1. Sn₈AuCu (C222), (010)-plane biaxial strain: +0.8%: PBEsol energy difference ΔE with respect to the unstrained lattice 0.638 meV atom⁻¹, average of the two in-plane principal stresses (tension taken as positive) 0.693 GPa
2. LiRb₂AsF₆ (Fm3̄m), uniaxial strain ∥ [001]: -3.6%: r2SCAN+D3(BJ) energy difference ΔE with respect to the unstrained lattice 3.736 meV atom⁻¹, uniaxial stress σ (positive in tension) -2.213 GPa
3. CsSnBr3 (P4/mbm): HSE06 volume per atom 39.8 Å3/atom
4. TaHf (Pm3̄m), ε_biax = -2.25% in the (001) plane, all other strains zero: HSEsol lowest zone-centre optic mode frequency (negative when imaginary) 149.0 1/cm